Simulation summary

With HSE06, we obtain for As₂GaIn₂Sb (space group P-3m1, #164) (applied [0001]–[1-100] shear of +2.25%) a calculated band gap of 0.00 eV.
Calculations on La3N2 (space group R-3m) with r2SCAN+D3(BJ) yield a volume of 22.7 Å³ per atom.
Calculations on IrNb (space group P4/mmm, #123) with N12 yield a density of states within about 0.2 eV of the Fermi level of 0.820 states/eV per atom and a mean Fermi velocity of 6.083 10⁵ m/s.
With SevenNet-0 (machine-learned potential), we obtain for RhRu (space group P4/nmm, #129) a volume of 14.3 Å³ per atom.